Crystal	Symmetry	Method	K<sub>0</sub> [GPa]
Ti<sub>5</sub>AgSn<sub>3</sub>	P6<sub>3</sub>/mcm	r²SCAN	117